formula	symmetry	theory	result
YCuAuIn	F-43m	r²SCAN	N(E_F) with SOC 0.37 per eV per atom
ordered Hf₀.₅Ti₀.₅N	P4/mmm, No. 123	r²SCAN	N(E_F) with SOC 0.40 per eV per atom; cohesion energy calculated with SO coupling 6.94 eV atom⁻¹